Calculated properties

formula, symmetry, system, theory, theoretical band gap [eV]
Mg2SCl2, "P-3m1, #164", -, r2SCAN+rVV10, 4.7
CaH4Se2Br2, C2/m, -, AM05, 3.1
Ca3PbF8 (calcium lead fluoride), "Pm-3m, #221", -, HSE12, 6.9
CsScHgBr6 (cesium scandium mercury bromide), "P312, #149", at 1 GPa, evGW0@r2SCAN, 4.5